Calculated properties

The F–Sr complex (F_O–Sr_Hf) in ferroelectric orthorhombic HfO2 (charge 0, spin 1/2, on the O site with 3 Hf at a mean 2.10 Å, about C1 symmetry, nucleus: F with 2 Hf at 2.09 to 2.18 Å and 1 Sr at 2.44 Å, part of the defect, 3.4 Å from the atom with the most spin) was studied in HSE06 (remark: this charge is never the stable one; the electron may be partly the host's own; in a test radical the isotropic part was over 25% off the all-electron value), where its principal ¹⁹F hyperfine value (smallest in size) equals -1.38 MHz, its principal ¹⁹F hyperfine value (middle in size) equals -1.83 MHz, its principal ¹⁹F hyperfine value (largest in size) equals 2.25 MHz and its core-polarization part of the isotropic ¹⁹F hyperfine coupling equals 0.06 MHz.
The F–P complex (F_O–P_Si) in HfSiO4 [I41/amd, #141] (charge -1, spin 1/2, about C1 symmetry, nucleus: F with 2 Hf at 2.06 to 2.21 Å and 1 O at 2.36 Å, part of the defect, 2.65 Å from the atom with the most spin) was studied in HSE06 (remark: this charge is never the stable one; in a test radical the isotropic part was over 25% off the all-electron value), where its principal ¹⁹F hyperfine value (smallest in size) equals 166 MHz, its principal ¹⁹F hyperfine value (middle in size) equals 167 MHz, its principal ¹⁹F hyperfine value (largest in size) equals 222 MHz and its core-polarization part of the isotropic ¹⁹F hyperfine coupling equals -7.51 MHz.
F on O's site next to F on O's site in monoclinic ZrO2 [P21/c] (charge +1, spin 1/2, on the O site with 3 Zr at a mean 2.09 Å and the O site with 3 Zr at a mean 2.09 Å, about C1 symmetry, nucleus: F with 3 Zr at 2.20 to 2.29 Å and 1 O at 2.49 Å, part of the defect, 2.21 Å from the atom with the most spin) was studied in HSE06 (remark: in a test radical the isotropic part was over 25% off the all-electron value), where its principal ¹⁹F hyperfine value (smallest in size) equals -11.3 MHz, its principal ¹⁹F hyperfine value (middle in size) equals -11.9 MHz, its principal ¹⁹F hyperfine value (largest in size) equals 13.6 MHz and its core-polarization part of the isotropic ¹⁹F hyperfine coupling equals -3.17 MHz.
Within HSE06, the Al–F complex (Al_Si–F_i) in 4H-SiC (4H polytype, charge -1, spin 1/2, on the hexagonal site of Si, about C1 symmetry, nucleus: F with 1 Al at 1.77 Å and 1 Si at 1.83 Å, part of the defect, 2.21 Å from the atom with the most spin) (remark: this charge is never the stable one; in a test radical the isotropic part was over 25% off the all-electron value) is found to have a principal ¹⁹F hyperfine value (smallest in size) of 67.7 MHz, a principal ¹⁹F hyperfine value (middle in size) of 68.0 MHz, a principal ¹⁹F hyperfine value (largest in size) of 447 MHz and a core-polarization part of the isotropic ¹⁹F hyperfine coupling of -85.7 MHz.